| Formula | Space group | System | Method | Remark | Surface energy [J/m²] |
|---|---|---|---|---|---|
| (010)-oriented BaIr2Sn2 surface | Fddd, No. 70 | 5.8-Å-thick slab | PET-OMAD-S (machine-learned potential) | - | 1.03 |
| (11-20)-oriented MgYPt4Al2 surface | R-3m, No. 166 | 4.3-Å-thick slab | DFT (PBEsol) | - | 1.50 |
| (100)-oriented Ru3Al2B2 surface | Cmmm, No. 65 | 6.0-Å-thick slab | DFT (PBEsol) | - | 2.87 |
| Mn2Fe2Co | R-3m | (0001) surface, 9.9 Å film | MACE-MPA-0 (machine-learned potential) | - | 2.74 |
| Ru2GeSi | Fm-3m | (110) surface, 8.4 Å film | DFT (r2SCAN) | - | 1.48 |
| (010)-oriented Ti6RuCu5 surface | Cmm2, No. 35 | 13.1-Å-thick slab | hybrid DFT (HSE06) | doubtful: it includes the strain energy of another functional's geometry | 1.80 |
| (001)-oriented Pd7Cu4In surface | P-1, No. 2 | 6.6-Å-thick slab | hybrid DFT (HSE06) | doubtful: it includes the strain energy of another functional's geometry | 1.32 |
| (110)-oriented ordered Ag2Te0.5Se2.5 surface | I4/m, No. 87 | 18.5-Å-thick slab | DFT (LDA) | doubtful: it includes the strain energy of another functional's geometry | 0.56 |
| MnCO3 | P2/c | (001) surface, 11.6 Å film | DFT (r2SCAN) | not the ground state | 0.50 |
| (010)-oriented ordered Sc0.6Ga0.4N surface | Immm, No. 71 | 8.9-Å-thick slab | hybrid DFT (HSE06) | - | 1.03 |
| (010)-oriented CaRh2B2 surface | Fddd, No. 70 | 6.9-Å-thick slab | rMS-RPBEl | doubtful: it includes the strain energy of another functional's geometry | 1.73 |
| (010)-oriented Bi2InS4I surface | C2/m, No. 12 | 7.9-Å-thick slab | DFT (PBEsol) | - | 0.31 |
| (001)-oriented CoS2Cl2 surface | C2/m, No. 12 | 7.0-Å-thick slab | DFT (LDA) | doubtful: it includes the strain energy of another functional's geometry | 0.45 |
| (10-10)-oriented ZnPbF6 surface | R-3, No. 148 | 7.6-Å-thick slab | DFT (PBEsol) | - | 0.55 |
| (110)-oriented Fe2CoNi surface | Pmmm, No. 47 | 8.1-Å-thick slab | DFT (r2SCAN) | doubtful: it includes the strain energy of another functional's geometry | 2.31 |
| Na4InBr5 | I4/m | (110) surface, 13.5 Å film | SevenNet-l3i5 (machine-learned potential) | - | 0.19 |
| (010)-oriented Sc3AsTe2 surface | C2/c, No. 15 | 18.0-Å-thick slab | DFT (r2SCAN) | - | 1.18 |
| KCdSbCl6 | P312 | (11-20) surface, 13.7 Å film | DFT (r2SCAN) | - | 0.15 |
| (110)-oriented HfCrRuAl surface | F-43m, No. 216 | 11.0-Å-thick slab | DFT (PBEsol) | - | 2.47 |
| (100)-oriented Co2NiCu surface | I-4m2, No. 119 | 3.5-Å-thick slab | DFT (r2SCAN) | doubtful: it includes the strain energy of another functional's geometry | 2.21 |
| (010)-oriented Pb4SnSe2Te3 surface | Cm, No. 8 | 6.7-Å-thick slab | DFT (r2SCAN) | - | 0.40 |
| CaSc4Zn5 | P4/mmm | (110) surface, 9.5 Å film | PET-OMAD-S (machine-learned potential) | - | 1.12 |
| (010)-oriented Au4CuGa surface | Cmmm, No. 65 | 10.9-Å-thick slab | DFT (r2SCAN) | - | 0.87 |
| (11-20)-oriented V2GaC surface | R3m, No. 160 | 7.2-Å-thick slab | DFT (r2SCAN) | doubtful: it includes the strain energy of another functional's geometry | 2.80 |
| (11-20)-oriented LaFe surface | R-3m, No. 166 | 5.9-Å-thick slab | DFT (PBEsol) | - | 1.24 |
| (100)-oriented Ti4MoN4 surface | I4/m, No. 87 | 9.9-Å-thick slab | r2SCAN+SOC | doubtful: it includes the strain energy of another functional's geometry | 2.42 |
| (11-20)-oriented ordered Rb0.5Na0.5HgBr3 surface | R-3, No. 148 | 10.7-Å-thick slab | PBEsol+D3(BJ) | doubtful: it includes the strain energy of another functional's geometry | 0.30 |
| BaSrBiF2 | I4mm | (100) surface, 8.2 Å film | hybrid DFT (HSE06) | doubtful: it includes the strain energy of another functional's geometry | 0.57 |
| (001)-oriented FeB-type hafnium monosilicide surface | - | 5.2-Å-thick slab | SevenNet-l3i5 (machine-learned potential) | - | 2.06 |
| (11-20)-oriented Fe7Co surface | P-6m2, No. 187 | 6.1-Å-thick slab | DFT (PBEsol) | doubtful | 3.38 |
| (110)-oriented Y2CuGa surface | Fm-3m, No. 225 | 12.3-Å-thick slab | SevenNet-0 (machine-learned potential) | - | 0.81 |
| (001)-oriented ordered Mg0.5Zn0.5S surface | Pnma, No. 62 | 13.7-Å-thick slab | DFT (PBEsol) | - | 0.54 |